First-principles data

Si(110) with an on-top H monolayer (one per top Si) plus an additional 3.2 HCl per nm², recoil ejection of SiHCl2 from the surface, SiHCl2 group with 1 Si–Si back-bond and its Si at 1.43 Å below the outermost atom, launched as a whole with 5.125 eV along the outward normal, 1.25 nm² surface cell, T = 0 K, single trajectory by r²SCAN molecular dynamics -> local moment μ(SiHCl2) (within atomic spheres, t = 18.39 fs) 0.00 μ_B, local moment μ(SiHCl2) (within atomic spheres, t = 35.99 fs) 0.00 μ_B, local moment μ(SiHCl2) (within atomic spheres, t = 55.79 fs) 0.00 μ_B, local moment μ(SiHCl2) (within atomic spheres, t = 82.19 fs) 0.00 μ_B, local moment μ(SiHCl2) (within atomic spheres, t = 117.39 fs) 0.00 μ_B